TiIr₆Ga₅ [No. 71]; DFT-r2SCAN; unscreened Drude ħω_p: 4.18 eV; minimum unscreened plasma energy over polarizations: 2.81 eV; lowest bulk plasmon energy: 20.56 eV; solar absorptance at zero transmittance: 46 %; visible transmittance T_vis at a film thickness of 10 nm: 22 %; hyperbolic bandwidth: 0.00 eV
WRhIr₂ [No. 38]; DFT-r2SCAN; unscreened Drude ħω_p: 4.47 eV; minimum unscreened plasma energy over polarizations: 4.23 eV; solar absorptance at zero transmittance: 39 %; visible transmittance T_vis at a film thickness of 10 nm: 10 %; hyperbolic bandwidth: 0.00 eV; avg. Im ε_inter for λ from 800 to 2500 nm: 39
CrFe₂Rh [No. 25]; DFT-r2SCAN; unscreened Drude ħω_p: 4.12 eV; minimum unscreened plasma energy over polarizations: 3.36 eV; lowest bulk plasmon energy: 12.00 eV; −Re(ε)/Im(ε) at a wavelength of 633 nm: 0.02; solar absorptance at zero transmittance: 36 %; visible transmittance T_vis at a film thickness of 10 nm: 15 %
Sr5Cu2Zn5 [C2/m]; DFT-r2SCAN; unscreened Drude ħω_p: 3.41 eV; minimum unscreened plasma energy over polarizations: 2.98 eV; lowest bulk plasmon energy: 9.94 eV; −Re(ε)/Im(ε) at a wavelength of 633 nm: 1.3; solar absorptance at zero transmittance: 29 %; visible transmittance T_vis at a film thickness of 10 nm: 47 %
La₄BiTeSe₂ [No. 10]; r²SCAN+rVV10; unscreened Drude ħω_p: 2.91 eV; minimum unscreened plasma energy over polarizations: 2.61 eV; lowest bulk plasmon energy: 10.93 eV; solar absorptance at zero transmittance: 58 %; visible transmittance T_vis at a film thickness of 10 nm: 56 %; hyperbolic bandwidth: 0.00 eV
Ca₂Pd₂Pt [No. 71]; DFT-r2SCAN; unscreened Drude ħω_p: 3.44 eV; minimum unscreened plasma energy over polarizations: 2.76 eV; lowest bulk plasmon energy: 7.96 eV; solar absorptance at zero transmittance: 48 %; visible transmittance T_vis at a film thickness of 10 nm: 35 %; hyperbolic bandwidth: 0.00 eV
HfTa₃Cr₈ [No. 156]; DFT-r2SCAN; unscreened Drude ħω_p: 3.00 eV; lowest bulk plasmon energy: 21.40 eV; solar absorptance at zero transmittance: 38 %; visible transmittance T_vis at a film thickness of 10 nm: 10 %; hyperbolic bandwidth: 0.00 eV; avg. Im ε_inter for λ from 800 to 2500 nm: 44
Zr₂FeIr [No. 123]; DFT-r2SCAN; unscreened Drude ħω_p: 4.53 eV; minimum unscreened plasma energy over polarizations: 4.17 eV; lowest bulk plasmon energy: 13.02 eV; solar absorptance at zero transmittance: 42 %; visible transmittance T_vis at a film thickness of 10 nm: 24 %; hyperbolic bandwidth: 0.00 eV
Sc₄InGaC₂ [No. 187]; DFT-r2SCAN; unscreened Drude ħω_p: 4.04 eV; minimum unscreened plasma energy over polarizations: 0.43 eV; lowest bulk plasmon energy: 12.65 eV; −Re(ε)/Im(ε) at a wavelength of 633 nm: 0.04; solar absorptance at zero transmittance: 47 %; visible transmittance T_vis at a film thickness of 10 nm: 37 %
Zr7Pd3 [P63mc]; DFT-r2SCAN; unscreened Drude ħω_p: 1.19 eV; minimum unscreened plasma energy over polarizations: 1.13 eV; lowest bulk plasmon energy: 14.65 eV; −Re(ε)/Im(ε) at a wavelength of 633 nm: 0.22; solar absorptance at zero transmittance: 39 %; visible transmittance T_vis at a film thickness of 10 nm: 22 %
LaNiCuIn5 [Imm2]; DFT-r2SCAN; unscreened Drude ħω_p: 4.17 eV; minimum unscreened plasma energy over polarizations: 3.65 eV; lowest bulk plasmon energy: 11.92 eV; −Re(ε)/Im(ε) at a wavelength of 633 nm: 0.18; solar absorptance at zero transmittance: 37 %; visible transmittance T_vis at a film thickness of 10 nm: 18 %
Ca₃ScAg₄ [No. 123]; DFT-r2SCAN; unscreened Drude ħω_p: 5.41 eV; minimum unscreened plasma energy over polarizations: 5.10 eV; lowest bulk plasmon energy: 10.45 eV; −Re(ε)/Im(ε) at a wavelength of 633 nm: 0.99; solar absorptance at zero transmittance: 32 %; visible transmittance T_vis at a film thickness of 10 nm: 50 %
Sc3ZrC2S2 [P3m1]; DFT-r2SCAN; unscreened Drude ħω_p: 3.10 eV; minimum unscreened plasma energy over polarizations: 0.85 eV; lowest bulk plasmon energy: 1.10 eV; onset of interband transitions: 0.44 eV; energy width of the transparent range above the plasmon: 0.33 eV; solar absorptance at zero transmittance: 62 %
Zr₂Pt₉Zn [No. 123]; DFT-r2SCAN; unscreened Drude ħω_p: 3.51 eV; minimum unscreened plasma energy over polarizations: 3.36 eV; solar absorptance at zero transmittance: 42 %; visible transmittance T_vis at a film thickness of 10 nm: 11 %; hyperbolic bandwidth: 0.00 eV; avg. Im ε_inter for λ from 800 to 2500 nm: 26
Ca2Ni3CuSb4 [P-4m2]; DFT-r2SCAN; unscreened Drude ħω_p: 4.14 eV; minimum unscreened plasma energy over polarizations: 3.59 eV; lowest bulk plasmon energy: 14.63 eV; −Re(ε)/Im(ε) at a wavelength of 633 nm: 0.07; solar absorptance at zero transmittance: 45 %; visible transmittance T_vis at a film thickness of 10 nm: 49 %
Ir3PtGa4 [P4/mmm]; DFT-r2SCAN; unscreened Drude ħω_p: 6.06 eV; minimum unscreened plasma energy over polarizations: 5.73 eV; lowest bulk plasmon energy: 20.48 eV; −Re(ε)/Im(ε) at a wavelength of 633 nm: 0.20; solar absorptance at zero transmittance: 40 %; visible transmittance T_vis at a film thickness of 10 nm: 35 %
ZrTaB2 [Amm2]; DFT-r2SCAN; unscreened Drude ħω_p: 4.82 eV; minimum unscreened plasma energy over polarizations: 3.42 eV; lowest bulk plasmon energy: 21.12 eV; solar absorptance at zero transmittance: 48 %; visible transmittance T_vis at a film thickness of 10 nm: 27 %; hyperbolic bandwidth: 0.14 eV
CoPd7 [I4/mmm]; DFT-r2SCAN; unscreened Drude ħω_p: 5.61 eV; minimum unscreened plasma energy over polarizations: 4.86 eV; lowest bulk plasmon energy: 7.87 eV; −Re(ε)/Im(ε) at a wavelength of 633 nm: 0.79; solar absorptance at zero transmittance: 26 %; visible transmittance T_vis at a film thickness of 10 nm: 21 %
Zr2Cu2Ag [P4/mbm]; DFT-r2SCAN; unscreened Drude ħω_p: 3.32 eV; minimum unscreened plasma energy over polarizations: 2.79 eV; lowest bulk plasmon energy: 14.38 eV; solar absorptance at zero transmittance: 46 %; visible transmittance T_vis at a film thickness of 10 nm: 28 %; hyperbolic bandwidth: 0.00 eV
ScNbCr₄ [No. 216]; DFT-r2SCAN; unscreened Drude ħω_p: 1.96 eV; lowest bulk plasmon energy: 9.59 eV; solar absorptance at zero transmittance: 38 %; visible transmittance T_vis at a film thickness of 10 nm: 14 %; avg. Im ε_inter for λ from 800 to 2500 nm: 50
PtZn₂ [No. 71]; DFT-r2SCAN; unscreened Drude ħω_p: 8.00 eV; minimum unscreened plasma energy over polarizations: 6.53 eV; lowest bulk plasmon energy: 15.58 eV; −Re(ε)/Im(ε) at a wavelength of 633 nm: 0.96; solar absorptance at zero transmittance: 31 %; visible transmittance T_vis at a film thickness of 10 nm: 40 %
Zr₄NbRh₃ [No. 123]; DFT-r2SCAN; unscreened Drude ħω_p: 4.27 eV; minimum unscreened plasma energy over polarizations: 2.60 eV; lowest bulk plasmon energy: 11.30 eV; −Re(ε)/Im(ε) at a wavelength of 633 nm: 0.33; solar absorptance at zero transmittance: 37 %; visible transmittance T_vis at a film thickness of 10 nm: 26 %
LaHfPd2 [P4/mmm]; DFT-r2SCAN; unscreened Drude ħω_p: 4.98 eV; minimum unscreened plasma energy over polarizations: 3.76 eV; lowest bulk plasmon energy: 11.55 eV; −Re(ε)/Im(ε) at a wavelength of 633 nm: 0.24; solar absorptance at zero transmittance: 42 %; visible transmittance T_vis at a film thickness of 10 nm: 35 %
Y₂FeAuC [No. 123]; DFT-r2SCAN; unscreened Drude ħω_p: 3.08 eV; minimum unscreened plasma energy over polarizations: 2.97 eV; lowest bulk plasmon energy: 13.91 eV; solar absorptance at zero transmittance: 49 %; visible transmittance T_vis at a film thickness of 10 nm: 26 %; hyperbolic bandwidth: 0.00 eV